DFT results

1. Hf2GaBi3 in P-4m2, tetragonal: AM05 density of electronic states g(E) within roughly 0.2 eV on either side of the Fermi level 0.464 states/eV per atom
2. Hf4PtPd in P4/mmm, tetragonal: rMS-RPBEl density of electronic states g(E) within roughly 0.2 eV on either side of the Fermi level 0.539 states/eV per atom
3. HfZrPdZn in P4mm, tetragonal: optB88-vdW density of electronic states g(E) within roughly 0.2 eV on either side of the Fermi level 0.867 states/eV per atom, average Fermi velocity 2.931 10⁵ m/s
4. Ir4Ni in R-3m, -2% biaxial strain in the (0001) plane: HSE06 density of electronic states g(E) within roughly 0.2 eV on either side of the Fermi level 0.719 states/eV per atom, energy difference ΔE with respect to the unstrained lattice 28.49 meV per atom, direction-averaged in-plane stress σ_ip (positive for tension) -18.13 GPa
5. delafossite PtCoO2, +3% biaxial strain in the (10-10) plane, other dimensions held: HSE06 density of electronic states g(E) within roughly 0.2 eV on either side of the Fermi level 0.065 states/eV per atom, energy difference ΔE with respect to the unstrained lattice 37.66 meV per atom, direction-averaged in-plane stress σ_ip (positive for tension) 18.48 GPa
6. SiAs in I4mm: HSE06 density of electronic states g(E) within roughly 0.2 eV on either side of the Fermi level 0.174 states/eV per atom, average Fermi velocity 17.43 10⁵ m/s
7. ZrTaTi2Si4 in Pm, monoclinic: r2SCAN+SOC density of electronic states g(E) within roughly 0.2 eV on either side of the Fermi level 0.435 states/eV per atom
8. La2RuGaSb in P4/mmm, tetragonal: HISS density of electronic states g(E) within roughly 0.2 eV on either side of the Fermi level 0.220 states/eV per atom
9. AlZrTa in Cmme, orthorhombic: HSE12 density of electronic states g(E) within roughly 0.2 eV on either side of the Fermi level 0.878 states/eV per atom
10. Pb4CGe3 in P-4m2, tetragonal: HSE06 density of electronic states g(E) within roughly 0.2 eV on either side of the Fermi level 0.208 states/eV per atom
11. MgYPt2Si2 in P-3m1: vdW-DF-C09 density of electronic states g(E) within roughly 0.2 eV on either side of the Fermi level 0.391 states/eV per atom
12. WMoTaC3 in P-6, hexagonal: HSE06 density of electronic states g(E) within roughly 0.2 eV on either side of the Fermi level 0.288 states/eV per atom